{"compound": "ZrTiAu", "space_group": "Imma", "method": "LDA", "computed bandgap [eV]": 0.00}
{"compound": "Cs2NaAsBr2Cl4", "space_group": "I4/mmm, no. 139", "method": "PBEsol", "remark": "without LO-TO splitting", "maximum zone-center phonon frequency (no LO-TO splitting) [cm⁻¹]": 257}
{"compound": "Nb2Mo4IrAl", "space_group": "Pm", "method": "PBEsol", "remark": "doubtful", "electron-phonon coupling parameter": 1.275, "electron MFP at 300 K [nm]": 1.008}
{"compound": "BiFeO3 (bismuth ferrite)", "space_group": "R-3c, no. 167", "method": "HSE06", "computed bandgap [eV]": 2.13}
{"compound": "Mg3HfTi2Ir3Al3", "space_group": "Imm2, no. 44", "method": "LDA", "remark": "doubtful", "electron effective mass [m0]": 0.83}
{"compound": "hcp strontium", "method": "vdW-DF-cx", "electronic density of states near the Fermi level (within about 0.2 eV) [states/eV per atom]": 1.189, "⟨v_F⟩ [10⁵ m/s]": 1.858}
{"compound": "K2CdThTe3S", "space_group": "Pm, no. 6", "method": "PET-MAD-S 1.6+D3(BJ) (machine-learned potential)", "remark": "doubtful: the cell and its end members may not have kept one structure", "enthalpy of mixing ΔH_mix from the P2/m end members K2CdThTe4 and K2CdThS4 [meV per atom]": 16.02}
{"compound": "Zn2GeSiAs4", "space_group": "I-42m, no. 121", "method": "MACE-MPA-0 (machine-learned potential)", "G_Hill [GPa]": 27.40, "Hill-averaged Young's modulus [GPa]": 71.91, "single-crystal elastic constant C11 [GPa]": 82.85, "single-crystal elastic constant C12 [GPa]": 49.00, "single-crystal elastic constant C13 [GPa]": 53.08, "single-crystal elastic constant C33 [GPa]": 103.4}
{"compound": "Ba3Ti2O7", "space_group": "Fmm2", "system": "-2.25% uniaxial strain along [010]", "method": "r2SCAN", "lowest optical phonon frequency at Γ (imaginary shown as negative) [cm⁻¹]": 80.08, "average electronic part of the relative permittivity": 4.804, "zero-frequency electronic refractive index (directional average)": 2.192}
{"compound": "LiAgZnSiSe3Te", "space_group": "P1", "method": "r2SCAN", "remark": "doubtful", "harmonic average of the effective mass of holes over crystal directions [m0]": 0.699}
{"compound": "MgBeGe2P4", "space_group": "I-4", "method": "HSE06", "computed minimum direct band gap [eV]": 2.031}
{"compound": "Li2AgAuSnS4", "space_group": "I222, no. 23", "method": "mBJ", "electron effective mass [m0]": 0.43}
{"compound": "Pt4NiPd3Si4", "space_group": "I-42m", "method": "PBEsol", "electronic density of states near the Fermi level (within about 0.4 eV) [states/eV per atom]": 0.184}
{"compound": "Cd3ZnSe4", "space_group": "Cm, no. 8", "method": "LDA", "K_0 [GPa]": 59}
{"compound": "ScCuTe2", "space_group": "P-42_1m, no. 113", "method": "r2SCAN", "formation energy per atom [eV atom⁻¹]": -0.88}
{"compound": "Ca2OPo", "space_group": "P4/nmm, no. 129", "method": "r2SCAN", "computed minimum direct band gap [eV]": 2.165}
{"compound": "RhPt2Al2", "space_group": "P-3m1, no. 164", "method": "PBEsol", "remark": "without LO-TO splitting", "maximum zone-center phonon frequency (no LO-TO splitting) [cm⁻¹]": 351}
{"compound": "LaNiC2 (lanthanum nickel carbide)", "space_group": "Amm2, no. 38", "method": "PBEsol", "atomic volume [Å³ per atom]": 13.5}
{"compound": "Rb2AcYTe2S2", "space_group": "P2/m", "method": "r2SCAN", "formation energy per atom [eV atom⁻¹]": -1.90}
{"compound": "Cd5HgSTe5", "space_group": "P3m1, no. 156", "method": "PET-OMat-S (machine-learned potential)", "K_0 [GPa]": 36}
{"compound": "V4Se3S5", "space_group": "Cm, no. 8", "method": "rVV10", "electronic density of states near the Fermi level (within about 0.4 eV) [states/eV per atom]": 0.629, "spin polarisation near the Fermi level [%]": 12.83, "G_Hill [GPa]": 20.59, "Hill-averaged Young's modulus [GPa]": 52.76, "highest phonon frequency at q = 0 for the cell used in the calculation [cm⁻¹]": 379.8, "highest spin moment of any atom [μ_B]": 0.808}
{"compound": "Sn4SSeTe2", "space_group": "Pm, no. 6", "method": "r²SCAN+rVV10", "electron effective mass [m0]": 0.23}
{"compound": "V4RhAu3", "space_group": "I4/mmm", "method": "WC", "computed bandgap [eV]": 0.00}
{"compound": "La4AsPBr4", "space_group": "C2/m, no. 12", "method": "rVV10", "K_0 [GPa]": 31}
{"compound": "Ba", "space_group": "Im-3m", "system": "-1.5% biaxial strain in the (001) plane", "method": "r²SCAN+D3(BJ)-ATM", "ρ_0λ within the basal plane [10⁻¹⁶ Ω m²]": 24.18, "ρ_0λ along c [10⁻¹⁶ Ω m²]": 22.65, "strain-induced change in total energy [meV per atom]": 1.278, "direction-averaged in-plane stress σ_ip (positive for tension) [GPa]": -0.208}
{"compound": "AgZnInS3", "space_group": "Cm, no. 8", "system": "at the lattice parameters of AgCdInS3", "method": "MS2", "computed bandgap [eV]": 0.54}
{"compound": "Ba4P2O", "space_group": "Cmce, no. 64", "system": "under biaxial strain of +1% in the (001) plane, other dimensions fixed", "method": "PBEsol", "remark": "doubtful", "average electronic part of the relative permittivity": 8.374, "zero-frequency electronic refractive index (directional average)": 2.894}
{"compound": "InGaPBi", "space_group": "Cc", "method": "HSE06", "computed bandgap [eV]": 0.00}
{"compound": "SrPd2SiAs", "space_group": "I4mm", "method": "PBEsol+DMFT", "largest screened d-shell local moment in the paramagnetic phase [μ_B]": 0.011, "maximum equal-time d-shell moment [μ_B]": 0.696, "effective mass enhancement": 1.015}
{"compound": "HgCd2SSe2", "space_group": "P3m1, no. 156", "system": "at the lattice parameters of HgZn2SSe2", "method": "PBEsol", "remark": "without LO-TO splitting", "maximum zone-center phonon frequency (no LO-TO splitting) [cm⁻¹]": 330}
{"compound": "B2Al2NP3", "space_group": "C2, no. 5", "method": "mBJ", "electron effective mass [m0]": 0.33}
{"compound": "TaFePtPd", "space_group": "I-4m2, no. 119", "system": "+2% biaxial strain parallel to (001)", "method": "PBEsol", "lowest optical phonon frequency at Γ (imaginary shown as negative) [cm⁻¹]": 121.0}